First-principles data

In₂O₃ in the amorphous state, In atom (bonded to 5 O; 3.35 Å from the defect) at an O vacancy holding two H (charge 0; as two H on metals; the missing O was bonded to 4 In; nearest metals In at 2.0 Å, In at 2.1 Å, In at 2.9 Å, In at 3.2 Å and In at 3.6 Å) | HSE06 on r2SCAN geometries (remark: such values missed their lab check, which had only other elements; a learned potential made the glass; the structure isn't a minimum in HSE06) | ¹¹⁵In nuclear quadrupole coupling constant (C_Q) 254 MHz
a-In-Ga-O (cation ratio In:Ga = 3:1), In atom (bonded to 6 O; 3.63 Å from the defect) at an O vacancy (charge +2; the missing O was bonded to 2 In and 1 Ga; nearest metals In at 2.5 Å, In at 2.6 Å, Ga at 2.9 Å, Ga at 3.1 Å and In at 3.5 Å) | LAK on r2SCAN geometries (remark: such values missed their lab check, which had only other elements; a learned potential made the glass) | ¹¹⁵In nuclear quadrupole coupling constant (C_Q) 199 MHz